Calculated properties

Mg3Y3Pt2Al (space group P31m)
functional: HSEsol
mean density of states in a window of roughly ±0.4 eV centred on EF: 0.597 states/eV per atom